Computed values

CoIn2SnBi in P3m1, no. 156 | LDA (VWN) | density of states within about 0.2 eV of the Fermi level: 0.614 states/eV per atom
Na2CdOTe in P4/mmm, no. 123 | HSE | onset of strong absorption (10 per μm): 2.413 eV | reflectance at 589 nm: 22.13 % | refractive index at 589 nm: 2.713 | extinction coefficient at 589 nm: 0.385 | refractive index at 193 nm: 1.764 | extinction coefficient at 193 nm: 1.925
BaPtSn3 in I4mm, no. 107 | mBEEF | density of states within about 0.4 eV of the Fermi level: 0.327 states/eV per atom
Ti5Ru3 in P4/mmm, no. 123 | DFT-LDA | density of states within about 0.2 eV of the Fermi level: 0.670 states/eV per atom
SnPb3O6 in R3, no. 146 | GGA-PBEsol | density: 7.731 g/cm³ | mean distance to the nearest neighbour: 2.164 Å | lattice constant a: 5.644 Å | mean distance from Pb to its 3 nearest neighbours: 2.207 Å | mean distance from Sn to its 3 nearest neighbours: 2.132 Å
AgLiCdO2 in P3m1, no. 156, at the lattice parameters of NaLiCdO2 | MS-PBEl | calculated band gap: 0.0 eV
Ta4W3 in P6/mmm | r²SCAN | phonon-limited resistivity at 300 K: 35 μΩ cm
Ta2Mn2Ir3Rh in Fmmm, no. 69 | HSE (remark: doubtful: it relaxed to a cell whose proportions differ from the given one's by over 8%) | calculated band gap: 0.0 eV